First-principles data

[hybrid DFT (HSE06)] Sc6Ru5Ge (Immm), neutral Ge-on-Ru antisite (site 3 of 3), 24-atom cell: DOS within ~0.4 eV of EF = 0.292 states/eV per atom
[r2SCAN+SOC] HfPd₄In₃ (I4/mmm, No. 139), neutral palladium-on-hafnium antisite defect, 32-atom cell: DOS within ~0.4 eV of EF = 0.337 states/eV per atom
[DFT-PBEsol] Mn₂FePtPd₈ (Cm, No. 8): DOS within ~0.4 eV of EF = 0.883 states/eV per atom, spin polarization near the Fermi level = 5.00 %, maximum local spin moment = 3.892 Bohr magnetons
[DFT (r2SCAN)] β-Mn-type Mo₃Al₂C, cadmium-on-molybdenum substitution, 1 in 12: DOS within ~0.4 eV of EF = 0.554 states/eV per atom